crystal & space group & case & theory & remark & result \\
\hline
ordered MoTe$_{0.5}$S$_{1.5}$ & - & 2D sheet & SevenNet-l3i5 (machine-learned potential) & - & heat of formation -0.71 eV/atom \\
TiNbN$_{2}$ & I4$_{1}$/amd & - & DFT (PBEsol) & - & DOS within ~0.4 eV of E$_{F}$ 0.456 states/eV per atom \\
SiGe7 & P-43m & - & DFT (PBEsol) & - & mean atomic volume 22.6 Å³ per atom \\
Zr$_{2}$OsCu(110) slab & P4/mmm & film 4.6 angstroms in thickness & DFT (PBE) & - & work function φ 3.86 eV \\
ordered Al$_{0.5}$Ga$_{0.5}$P & P$\bar{4}$m2 & - & SCAN & - & highest Γ-point phonon frequency of the simulation cell 439.2 cm^-1; ΔH$_{mix}$ relative to AlP (F$\bar{4}$3m) and GaP (F$\bar{4}$3m) 2.627 meV per atom \\
RuAuGe$_{2}$(100) slab & Pmn2$_{1}$ & film 5.5 angstroms in thickness & DFT (PBEsol) & - & work function φ 4.69 eV \\
wurtzite boron nitride(11$\bar{2}$0) slab & - & film 7.7 angstroms in thickness & non-SCC DFTB+LJ (tight binding) & - & surface energy γ 1.46 J/m2 \\
GeSi2N4 & I-42d & neutral Si-on-Ge antisite, 28-atom cell, from the pure elements & DFT (LDA) & doubtful: it includes the strain energy of another functional's geometry & formation enthalpy -1.99 eV \\
MgCdZn$_{2}$O$_{4}$(11$\bar{2}$0) slab & P3m1 & film 8.4 angstroms in thickness & hybrid DFT (HSE06) & - & electron affinity 4.09 eV \\
Co$_{2}$Ni$_{3}$Si$_{10}$ & C2/m & - & DFT (r2SCAN) & - & DOS within ~0.4 eV of E$_{F}$ 0.175 states/eV per atom \\
B2 W$_{0.5}$Mo$_{0.5}$(110) slab & Pm$\bar{3}$m & film 13.3 angstroms in thickness & DFT (LDA) & - & DOS within ~0.2 eV of E$_{F}$ 0.628 states/eV per atom \\
Al$_{7}$BN$_{8}$ & P3m1 & - & HSE06@PBE & - & computed energy band gap 5.25 eV \\
caesium iodide & - & (110) slab, approximately 11 Å thick, with Tl on the outermost Cs sites & HSEsol & - & ionization potential (IP) 6.44 eV \\
Ti$_{2}$CoPtSi$_{2}$(010) slab & P2$_{1}$/m & film 7.4 angstroms in thickness & DFT (PBEsol) & - & work function φ 4.62 eV \\
WIrO$_{4}$(100) slab & Cmmm & film 9.9 angstroms in thickness & BLYP & - & work function φ 5.20 eV \\
CdHgZn$_{2}$Cl$_{8}$ & - & 2D sheet & HSE03 & - & computed energy band gap 3.75 eV \\